the reaction HCOOH* → HCO* + OH* on Mo(110) precovered with 2.9 (CH3)3CN per nm², 1.75 nm² cell by harmonic transition-state theory on rev-vdW-DF2 (remark: this method missed its lab check on clean surfaces' barriers) -> log10 of the forward rate constant in s⁻¹ (200 °C) 10.0, log10 of the forward rate constant in s⁻¹ (300 °C) 10.6, log10 of the forward rate constant in s⁻¹ (400 °C) 11.0, log10 of the backward rate constant in s⁻¹ (300 °C, per site at unit coverages) -3.0
the reaction CH3CH2OH* → CH3CHOH* + H* on Ir(111) precovered with 7.8 CO per nm², 1.03 nm² cell by harmonic transition-state theory on RPBE//rev-vdW-DF2 (remark: the layer rearranges into a higher form than its reference, and a lower one may exist; the reactant is unbound in this method, so this means little) -> log10 of the forward rate constant in s⁻¹ (200 °C) -1.4, log10 of the forward rate constant in s⁻¹ (300 °C) 1.0, log10 of the forward rate constant in s⁻¹ (400 °C) 2.7
reaction Co(cyclo[C(CHCH3)CHCHCHCH])(EtCp)* → Co(EtCp)* + cyclo[C(CHCH3)CHCHCHCH]* on Si-terminated CoSi2(111) precovered with 16.1 Si per nm², slab area 1.49 × 10⁻¹⁴ cm² per cell by harmonic transition-state theory on rev-vdW-DF2 (remark: this method missed its lab check on clean surfaces' barriers; DFT didn't follow the whole path) -> log10 of the forward rate constant in s⁻¹ (200 °C) -3.9, log10 of the forward rate constant in s⁻¹ (300 °C) -0.8, log10 of the forward rate constant in s⁻¹ (400 °C) 1.4, log10 of the backward rate constant in s⁻¹ (300 °C, per site at unit coverages) -12.9
reaction CO* → C* + O* on Si-terminated tetragonal WSi2(112) precovered with 9.6 CO per nm², slab area 1.24 × 10⁻¹⁴ cm² per cell by harmonic transition-state theory on r²SCAN+rVV10//rev-vdW-DF2 (remark: the same calculation in rev-vdW-DF2 missed its lab check on clean surfaces' barriers; the surface itself rearranges; an adsorbed state may be short-lived; the layer has a lower arrangement that the search missed; the search may have missed a lower arrangement of the layer; may include a further rebuilding of the surface; the layer is metastable) -> log10 of the forward rate constant in s⁻¹ (200 °C) 2.7, log10 of the forward rate constant in s⁻¹ (300 °C) 4.3, log10 of the forward rate constant in s⁻¹ (400 °C) 5.5
dissociation of adsorbed ZrBr into adsorbed Zr and Br on Si-terminated ZrSi₂(021), lattice axes ordered c < a < b by harmonic transition-state theory on rev-vdW-DF2 (remark: this method missed its lab check on barriers) -> log10 of the forward rate constant in s⁻¹ (200 °C) 0.6, log10 of the forward rate constant in s⁻¹ (300 °C) 2.6, log10 of the forward rate constant in s⁻¹ (400 °C) 4.1, log10 of the backward rate constant in s⁻¹ (300 °C, per site at unit coverages) 8.0
the reaction Al(C2H5)(acac)* → Al(acac)* + C2H5* on Al/Ru-terminated RuAl(110), acac: acetylacetonate by harmonic transition-state theory on optB88-vdW//rev-vdW-DF2 (remark: the same calculation in rev-vdW-DF2 missed its lab check on barriers) -> log10 of the forward rate constant in s⁻¹ (200 °C) 9.6, log10 of the forward rate constant in s⁻¹ (300 °C) 10.6, log10 of the forward rate constant in s⁻¹ (400 °C) 11.2, log10 of the backward rate constant in s⁻¹ (300 °C, per site at unit coverages) 11.8
NH₃* dissociation to NH₂* + H* on PF₃/Ru(0001) with 2.9 PF₃ species/nm², slab area 1.02 × 10⁻¹⁴ cm² per cell by harmonic transition-state theory on r²SCAN+rVV10//rev-vdW-DF2 (remark: the same calculation in rev-vdW-DF2 missed its lab check on clean surfaces' barriers) -> log10 of the forward rate constant in s⁻¹ (200 °C) 0.4, log10 of the forward rate constant in s⁻¹ (300 °C) 2.5, log10 of the forward rate constant in s⁻¹ (400 °C) 4.0, log10 of the backward rate constant in s⁻¹ (300 °C, per site at unit coverages) 1.4
reaction Rh(MeCp)(chd)* + O* → Rh(chd)* + cyclo[C(CH3)(O)CHCHCHCH]* on Rh(111) precovered with 7.6 O per nm², 1.57 nm² cell, chd: 1,3-cyclohexadiene by harmonic transition-state theory on rev-vdW-DF2 (remark: this method missed its lab check on clean surfaces' barriers; includes a transfer of charge that depends on the cell, and is probably overstated; the layer has a lower arrangement that the search missed; the barrier may be too high, as the path starts above the reactants' lowest state; the layer rearranges into a higher form than its reference, and a lower one may exist; the search may have missed a lower arrangement of the layer; the path may rise further; only an estimate, as no saddle converged; may be too fast, as any rise to the separated fragments isn't counted) -> log10 of the forward rate constant in s⁻¹ (200 °C, per site at unit coverages) -7.9, log10 of the forward rate constant in s⁻¹ (300 °C, per site at unit coverages) -4.6, log10 of the forward rate constant in s⁻¹ (400 °C, per site at unit coverages) -2.2